Q: What does HSE12 give for Al3P2As (C2/m) (on the lattice of Ga3P2As)?
A: The computed bandgap is 1.11 eV.

Q: What does LAK give for ScSn (Cmcm, no. 63)?
A: The computed bandgap is 0.00 eV.

Q: What does HSE06 hybrid DFT give for Cd6SSe5 (P3m1, no. 156)?
A: The computed bandgap is 1.58 eV.

Task: estimate the DD-PBE0 result for BeTe2Zn (Cm, no. 8).
Answer: computed bandgap 2.74 eV

Q: What does r2SCAN-L give for GaAsO4 (C2221)?
A: The computed bandgap is 3.44 eV.

Q: What does GW (G0W0 from r2SCAN) give for tetragonal BaO4W?
A: The computed bandgap is 7.21 eV.

Q: What does RS-DDH give for Ga3GdO6 (R3, no. 146) ([0001] axis strained uniaxially by -1.2%)?
A: The computed bandgap is 4.95 eV.

Task: estimate the r2SCAN+rVV10 result for MgSiP2 (Cm).
Answer: computed bandgap 0.50 eV
Experiment gives MgSiP2 (chalcopyrite, I-42d) a band gap of 2.03 eV.

Task: estimate the HSE06 hybrid DFT result for AlO3Y (P3m1, no. 156) (ε_biax = -2% in the (0001) plane).
Answer: computed bandgap 4.58 eV

Q: What does HSE06 hybrid DFT give for ZrTe2 (P21/m)?
A: The computed bandgap is 0.44 eV.

Q: What does rMS-RPBEl give for TiMo3CN3 (Pm-3m)?
A: The computed bandgap is 0.00 eV.

Task: estimate the HSEsol result for cristobalite-type NOP (I212121, no. 24) (ε_biax = -1% in the (010) plane).
Answer: computed bandgap 6.60 eV

Task: estimate the HSE06 hybrid DFT result for CdPb4STe4 (R-3m, no. 166) (ε_biax = +1.6% in the (0001) plane).
Answer: computed bandgap 1.04 eV

Q: What does AM05 give for CuAu-ordered Ga0.5Al0.5N (at 7.5 GPa)?
A: The computed bandgap is 3.08 eV.

Task: estimate the WC result for InGa2AlAs4 (I-42m).
Answer: computed bandgap 0.38 eV

Task: estimate the r2SCAN+SOC result for CuGaSTe (I212121, no. 24) (lattice fixed to that of CuAlSTe).
Answer: computed bandgap 0.62 eV